Simulation summary

- [ZrF₇]³⁻ anion in water, capped octahedral, singlet: ωB97M-V/SMD//B3LYP-D4 with no outer waters lowest Wiberg bond order from Zr to F 0.48, highest Wiberg bond order from Zr to F 0.52